First-principles data

GeSnPCl [R3m, rhombohedral] / revTPSS / D(E) averaged from about 0.2 eV below to about 0.2 eV above EF: 0.100 states/eV per atom
HfMo2Si6 [C222, orthorhombic] / r²SCAN / theoretical E_gap: 0.00 eV